DFT results

(010) monoclinic Au3In2Bi surface (C2/m, no. 12), d_slab = 5.4 Å; DFT (PBE); average distance from each atom to its closest neighbor: 2.923 Å; distance between the top and bottom atomic planes of the slab: 3.032 Å; minimum nearest-neighbour distance: 2.895 Å
Y2ScNbO7 (Cm), (010) surface, 9.6 Å film; DFT (PBE); average distance from each atom to its closest neighbor: 1.959 Å; distance between the top and bottom atomic planes of the slab: 8.257 Å; minimum nearest-neighbour distance: 1.821 Å
(001) fcc Al surface, d_slab = 4.0 Å; DFT (PBE); average distance from each atom to its closest neighbor: 2.858 Å; distance between the top and bottom atomic planes of the slab: 2.144 Å; minimum nearest-neighbour distance: 2.858 Å
(10-11) trigonal BaCd2Sb2 surface (P-3m1, no. 164), d_slab = 11.0 Å; DFT (PBEsol); average distance from each atom to its closest neighbor: 2.940 Å; distance between the top and bottom atomic planes of the slab: 8.005 Å; minimum nearest-neighbour distance: 2.762 Å
SnSb, (100) film, about 15 Å thick, with Pb for the outermost Sn; DFT (PBEsol); average distance from each atom to its closest neighbor: 3.022 Å; thickness between the outermost atoms: 12.06 Å; distance from a substituted site to the nearest host atom in the film: 3.082 Å
(001) monoclinic Sc3Ga2N5 surface (C2/m, no. 12), d_slab = 9.8 Å; DFT (PBEsol); average distance from each atom to its closest neighbor: 2.023 Å; distance between the top and bottom atomic planes of the slab: 8.853 Å; minimum nearest-neighbour distance: 1.923 Å
Nb4C3 (R-3m), (11-20) surface, 7.8 Å film; DFT (PBEsol); average distance from each atom to its closest neighbor: 2.096 Å; distance between the top and bottom atomic planes of the slab: 6.277 Å; minimum nearest-neighbour distance: 2.032 Å
(100) monoclinic Ti3Cr2N5 surface (C2/m, no. 12), d_slab = 12.8 Å; DFT (PBEsol); average distance from each atom to its closest neighbor: 1.959 Å; distance between the top and bottom atomic planes of the slab: 11.67 Å; minimum nearest-neighbour distance: 1.767 Å
Li2Te, (111) thin film, around 11 angstroms thick, outermost lithium swapped out for copper; DFT (PBE); average distance from each atom to its closest neighbor: 2.741 Å; thickness between the outermost atoms: 7.779 Å; distance from a substituted site to the nearest host atom in the film: 2.665 Å
(111) fcc Pd surface, d_slab = 20.1 Å; DFT (PBEsol); average distance from each atom to its closest neighbor: 2.741 Å; distance between the top and bottom atomic planes of the slab: 17.91 Å; minimum nearest-neighbour distance: 2.739 Å
(110) cubic AlN surface (F-43m, no. 216), d_slab = 6.2 Å; r2SCAN meta-GGA; average distance from each atom to its closest neighbor: 1.817 Å; distance between the top and bottom atomic planes of the slab: 4.595 Å; minimum nearest-neighbour distance: 1.780 Å
monoclinic Mo4Se5S3 (Cm, no. 8), two-dimensional crystal, 2 layers thick; r2SCAN+D3(BJ); average distance from each atom to its closest neighbor: 2.452 Å; thickness between the outermost atoms: 9.854 Å; average spacing between adjacent layers: 6.444 Å
α-cristobalite SiO2 (P43212), (100) surface, 10.1 Å film; DFT (PBEsol); average distance from each atom to its closest neighbor: 1.585 Å; distance between the top and bottom atomic planes of the slab: 8.899 Å; minimum nearest-neighbour distance: 1.534 Å
(110) chalcopyrite CdGeAs2 surface, d_slab = 12.6 Å; DFT (PBEsol); average distance from each atom to its closest neighbor: 2.470 Å; distance between the top and bottom atomic planes of the slab: 11.53 Å; minimum nearest-neighbour distance: 2.340 Å
wurtzite ZnSe (P63mc), (10-10) surface, 3.4 Å film; DFT (PBEsol); average distance from each atom to its closest neighbor: 2.367 Å; distance between the top and bottom atomic planes of the slab: 1.686 Å; minimum nearest-neighbour distance: 2.367 Å
(11-20) trigonal AlVC2 surface (P3m1, no. 156), d_slab = 6.8 Å; DFT (PBE); average distance from each atom to its closest neighbor: 1.886 Å; distance between the top and bottom atomic planes of the slab: 5.420 Å; minimum nearest-neighbour distance: 1.772 Å